DFT results

[PBEsol] hexagonal CaAuSb (calcium gold antimonide) (space group No. 186), compare: elements: GGA-PBEsol bandgap Eg = 0.00 eV